According to rev-vdW-DF2, an ordered monolayer of the alkyne C6H10 (R-C≡CH → RCC* + ½ H2, R = butyl) on pristine (111) facet of Pt (remark: this kind of calculation missed its lab check; at one density or more, includes a rearrangement of the surface) has a packing density with the lowest energy per molecule (out of 3.75, 4.28 and 5) of 4.28 molecules/nm².
At the r2SCAN-D4//ωB97X-D3(BJ) level, the gas-phase reaction SnCl3I + HI → SnCl2I2 + HCl shows a reaction enthalpy at 298 K of -20.6 kJ/mol.